Computed values

* amorphous In-Ga-Zn-O (In:Ga:Zn = 4:1:1), O atom (bonded to 1 In and 2 Ga at 1.88 to 2.14 Å), defect-free, quenched sample 4: HSE06 on r2SCAN geometries (remark: such values missed their lab check; a learned potential made the glass) ¹⁷O quadrupolar coupling constant C_Q 4.46 MHz
* amorphous indium-zinc oxide (1:3 In:Zn), O atom (bonded to 2 In and 2 Zn; 3.17 Å from the defect) at interstitial H (charge -1; as a hydroxyl; nearest metals Zn at 2.6 Å, In at 2.7 Å, In at 2.8 Å, Zn at 2.9 Å and Zn at 2.9 Å): HSE06 on r2SCAN geometries (remark: such values missed their lab check; a learned potential made the glass; it may ionize in a larger cell; metals trap two of the electrons, and in HSE06 such forms are almost never as stable as charge +1) ¹⁷O quadrupolar coupling constant C_Q -2.27 MHz
* wurtzite GaN doped with 37.5% Sc on the cation sites, stress-free, one quasi-random Ga30Sc18N48 cell: HSE06 (remark: not checked against measurements) kt² 10.5 %
* CHNH(ads) → CH(ads) + NH(ads) on Cu(111): harmonic transition-state theory on r2SCAN+rVV10//rev-vdW-DF2 (remark: the same calculation in rev-vdW-DF2 missed its lab check on barriers) base-10 logarithm of the forward reaction rate constant in s⁻¹ at 200 °C -2.3, base-10 logarithm of the forward reaction rate constant in s⁻¹ at 300 °C 0.2, base-10 logarithm of the forward reaction rate constant in s⁻¹ at 400 °C 2.0, log10 of the reverse rate constant in s⁻¹ at 300 °C, per site at unit coverages 5.9
* H-terminated Si(001)-(2×1), reaction GaCl3(g) + H* → GaCl2* + HCl(g) (exchange with a surface group; the two bonds swap partners) at a surface Ge atom next to Si, 2.36 nm² cell: ωB97M-V//r2SCAN+rVV10 with a CCSD(T) cluster correction (remark: not checked against measurements) energy of adsorption before reaction, with negative values for bound states -0.69 eV, ΔE_rxn from the separated reactants to the separated products -0.03 eV, energy of reaction from isolated reactants to adsorbed products, before any product desorbs -0.35 eV, product desorption energy 0.33 eV
* a 2-atom Au cluster on bare α-Al2O3(0001), lowest form found, unreacted with the surface: rev-vdW-DF2 (remark: the same calculation in r2SCAN+rVV10 missed its lab check; the flat form isn't level) energy gain per atom on clustering of isolated adatoms (positive if clustering is favourable) 1.05 eV, dissociation energy for loss of one atom as an isolated adatom 2.11 eV, E/atom above the bulk metal 1.30 eV, E_b = (E_slab + n E_atom − E_cluster/slab)/n 2.07 eV
* bond scission of adsorbed H2O that gives OH* and H* on ruthenium (0001): harmonic transition-state theory on r2SCAN+rVV10//rev-vdW-DF2 (remark: the same calculation in rev-vdW-DF2 missed its lab check on barriers) base-10 logarithm of the forward reaction rate constant in s⁻¹ at 200 °C 4.9, base-10 logarithm of the forward reaction rate constant in s⁻¹ at 300 °C 6.2, base-10 logarithm of the forward reaction rate constant in s⁻¹ at 400 °C 7.1, log10 of the reverse rate constant in s⁻¹ at 300 °C, per site at unit coverages 0.9, log₁₀ of the surface reaction probability per collision from the gas phase at 300 °C -2.6
* initially bare NiAl(110), after adsorbing 4.3 S per nm², 0.92 nm² cell: r2SCAN+rVV10 number of back bonds broken in the simulation cell 0.0
* amorphous gallium-zinc oxide (1:5 Ga:Zn), O atom (of those within 4 Å) whose 1s level changes most at interstitial H (charge -1): LAK on r2SCAN geometries (remark: such values missed their lab check; a learned potential made the glass; some sites include a lasting rearrangement of the glass; most sites probably have a lower form) mean magnitude of the ¹⁷O quadrupolar coupling constant C_Q over 8 sites 2.98 MHz, smallest absolute ¹⁷O quadrupole coupling constant C_Q among 8 sites 1.40 MHz, ¹⁷O NMR quadrupolar coupling magnitude abs(C_Q), highest of 8 sites 4.75 MHz, spread (1 s.d.) in the absolute value of the nuclear quadrupole coupling constant C_Q of ¹⁷O among 8 sites 1.17 MHz
* gaseous ZrF4(OMe2), name: (dimethyl ether)tetrafluorozirconium: r2SCAN-D4//ωB97X-D3(BJ) (remark: not checked against measurements) vertical IP 11.11 eV, adiabatic ionization potential (cation consists of loosely bound fragments) 10.01 eV
* gas-phase dissociation TaCl3(OtBu)⁻ → TaCl2(OtBu)⁻ + Cl: ωB97M-V//ωB97X-D3(BJ) (remark: not checked against measurements; spin-contaminated) E_diss at 0 K 5.08 eV
* gas-phase dissociative ionization e⁻ + In(SiMe3)Cl2 → InCl2⁺ + SiMe3 + 2 e⁻: B2GP-PLYP-D3(BJ)//ωB97X-D3(BJ) (remark: not checked against measurements) 0 K thermochemical threshold energy 11.02 eV